Q: What does r²SCAN give for Mg2Al2Se5 in P-3m1?
A: The CBM effective mass is 0.21 m_e.